Q: What does HSE06 on r2SCAN geometries give for a Zn atom (bonded to 4 O at 1.90 to 2.01 Å) in InGaZnO₄ in the amorphous phase (defect-free, quenched sample 6) (remark: such values missed their lab check; a learned potential made the glass)?
A: The ⁶⁷Zn quadrupolar coupling constant C_Q is -21.4 MHz.